Q: What does r2SCAN ΔSCF on r2SCAN+rVV10 geometries give for a surface Si atom (bonded to 2 Si, and to 2 O of the adsorbate; 0.5 Å above the adsorbate-free surface's top heavy atom) beside intact adsorbed RuO4 on Si(111), with one H on each top Si atom (coverage 0.87 per nm²) (remark: its lab check passed, but had no case like this; at best metastable, as a reacted form is lower; a bond of the surface opens)?
A: The Si 2p3/2 core ionization energy (relative to the vacuum level of the surface with no adsorbate, calibrated using one experimental peak) is 105.32 eV, the Si 2p3/2 BE shift from the substrate signal is 1.33 eV, the initial-state contribution to the Si 2p3/2 core-level shift relative to the substrate peak is 0.82 eV and the final-state contribution to the Si 2p3/2 core-level shift relative to the substrate peak is 0.51 eV.

Q: What does PBEsol ΔSCF on r2SCAN+rVV10 geometries give for a surface Si atom (bonded to 3 O, and to F of the adsorbate; 1.2 Å below the adsorbate-free surface's top heavy atom; one of 2 alike) beside reacted NF3 (split into FNO (with O from the slab, with no bond to the surface) and 2 × F (on Si)) on non-crystalline SiO2 carrying 4.1 OH per nm² of surface (coverage 0.69 per nm²) (remark: its lab check passed, but had no case like this; one small patch, and a learned potential made the glass; the surface is metastable, as it has a lower form; other products may be lower)?
A: The Si 2p3/2 core ionization energy (relative to the vacuum level of the surface with no adsorbate, calibrated using one experimental peak) is 108.92 eV and the Si 2p3/2 BE shift from the substrate signal is 0.33 eV.